DFT results

DFT-PBEsol gives monoclinic K3BBi2 (C2/c, monoclinic) a hole effective mass (harmonic mean over directions) of 0.533 m0.